Simulation summary

W2V in P21/m
functional: r2SCAN
mean bond length between the W site and its 14 nearest neighbours: 2.886 angstrom

ordered W0.4Mo0.6 in C2/m
functional: r2SCAN
mean bond length between the W site and its 14 nearest neighbours: 2.920 angstrom